Calculated properties

1. monoclinic hafnium oxide [P2_1/c, monoclinic], fluorine–hydrogen complex (F(O)–H(i)), charge 0, on the O site with 3 Hf at 2.04 to 2.14 Å, atom: Hf with 1 H at 2.00 Å, 6 O at 2.08 to 2.24 Å and 1 F at 2.19 Å, 2.0 Å from the defect: PBEsol ΔSCF on r²SCAN geometries (remark: such values missed their lab check, which had only other elements; the frozen core may make Hf's shifts 10 to 20% too large) change in hafnium 4f binding energy from its perfect-crystal value 0.00 eV
2. HfO2 (monoclinic, (010) orientation) between TiN(001) electrode layers, Hf atom (bonded to 6 O at 2.02 to 2.22 Å and 1 N at 2.59 Å; bonded to the added O; 2.6 Å into the monoclinic HfO2(010) from the electrode's outer plane) at interstitial O (2.1 Å into the monoclinic HfO2(010) from the electrode's outer plane) in a stack: PBEsol ΔSCF on r²SCAN geometries (remark: atoms' shifts narrowly missed their lab check; one small model of the interface; the stack has a lower, rebuilt form; includes a wider rearrangement of the stack; atoms move off their sites; without the defect, a final state screened by an electron from the metal, up to 1 eV under the poorly screened one; a final state screened by an electron from the metal, up to 1 eV under the poorly screened one; the frozen core made Hf's shifts 21% too large in test molecules) Hf 4f BE shift vs. the same atom without the defect 0.12 eV, Hf 4f initial-state shift referenced to the same atom without the defect -0.02 eV, final-state contribution to the Hf 4f core-level shift relative to the same atom without the defect 0.14 eV
3. monoclinic HfO2(001) on amorphous SiO2, Hf atom (bonded to 6 O at 2.04 to 2.29 Å; 2.2 Å from the defect's centre; 1.4 Å into the monoclinic HfO2 from the interface) at an O vacancy (charge +1; spin moment 1 μB; 1.5 Å into the monoclinic HfO2 from the interface) in a stack: r²SCAN ΔSCF on HSE06 geometries (remark: atoms' shifts narrowly missed their lab check; one small model of the interface; the mean of any spin-split line; the frozen core made Hf's shifts 21% too large in test molecules) Hf 4f BE shift vs. the same atom without the defect 0.03 eV
4. ordered Hf0.5Zr0.5O2 [Pc, monoclinic], silicon–vacancy complex (SiHf–VO), polar orthorhombic phase, Hf and Zr in alternate (001) planes, charge 0, on the O site with 2 Hf at 2.04 to 2.13 Å and 1 Zr at 2.17 Å, atom: Hf with 6 O at 2.01 to 2.26 Å and 1 Si at 2.92 Å, 2.2 Å from the defect: PBEsol ΔSCF on r²SCAN geometries (remark: such values missed their lab check, which had only other elements; the frozen core may make Hf's shifts 10 to 20% too large) change in hafnium 4f binding energy from its perfect-crystal value 0.01 eV
5. orthorhombic Hf0.5Zr0.5O2(100) on amorphous SiO2, Hf atom (bonded to 6 O at 2.11 to 2.34 Å; 2.0 Å from the defect's centre; 4.0 Å into the orthorhombic Hf0.5Zr0.5O2 from the interface) at an O vacancy (charge 0; 3.0 Å into the orthorhombic Hf0.5Zr0.5O2 from the interface) in a stack: PBEsol ΔSCF on HSE06 geometries (remark: atoms' shifts narrowly missed their lab check; one small model of the interface; the alloy is an ordered stand-in; the frozen core made Hf's shifts 21% too large in test molecules) Hf 4f BE shift vs. the same atom without the defect -0.36 eV, Hf 4f initial-state shift referenced to the same atom without the defect 0.10 eV, final-state contribution to the Hf 4f core-level shift relative to the same atom without the defect -0.46 eV